Calculated properties

r²SCAN+rVV10 run on α-cristobalite SiO2(101) with 4.9 single silanols per nm², surface O atom (bonded to Si, and to Hf of the adsorbate; 0.3 Å below the adsorbate-free surface's top heavy atom) beside the adsorbed product of the step Hf-O-H* + SiH3(NiPr2) → Hf-O-SiH3* + HNiPr2 (earlier: HfCl4 binds at O-H and loses Cl as HCl, then H2O replaces the grafted group's Cl with OH, releasing HCl (three times)), coverage 0.61 per nm² (remark: the product may have lower forms) finished: bond length O-Si = 1.61 Å, bond length O-Hf (to the adsorbate) = 1.94 Å